Calculated properties

Crystal; Space group; Case; Theory; Remark; γ_surf [J/m²]
Tl2Ag2HgZn3As4Se12; C2; (101) surface; DFT-r2SCAN; -; 0.35
HgIn2Te4; P-42c; (100) surface; r²SCAN+rVV10; -; 0.41
Tm5Pb3Ge; P63/mcm; (0001) surface; DFT-PBEsol; -; 1.15
monoclinic Cu2Ga4Te7; C2, No. 5; (001) face; r²SCAN+rVV10; -; 0.44
monoclinic Sc3Hf4N8; C2/m, No. 12; (20-1) face; DFT-r2SCAN; -; 1.43
hexagonal V4CAs3; P63/mmc, No. 194; (20-23) face; DFT-PBEsol; -; 1.95
hexagonal MoSi2; P6222, No. 180; (11-21) face; DFT-r2SCAN; -; 2.39
monoclinic Y2WO6; -; (013) face; r²SCAN+rVV10; -; 1.15
normal spinel MgGa2O4; -; (100) face; DFT-r2SCAN; may be polar; 2.09
tetragonal Mg2Cu2SnGe; P-4m2, No. 115; (201) face; r²SCAN+rVV10; -; 1.22
Ca2Pb3Si3O11; P-6; (11-21) surface; DFT-r2SCAN; perhaps lowered by a distortion; 0.86
orthorhombic GaTeBr; Pnnm, No. 58; (010) face; r²SCAN+rVV10; -; 0.12
trigonal Ta6Mo2FeBe3; P-3m1, No. 164; (0001) face; DFT-r2SCAN; -; 2.86
L12 Pt3Ga; -; (221) face; DFT-r2SCAN; -; 1.73
Cu5HgSn2Te4Se4; P-42m; (101) surface; DFT-r2SCAN; -; 0.34
Sr3W2O7; I4/mmm; (001) surface; DFT-r2SCAN; -; 0.85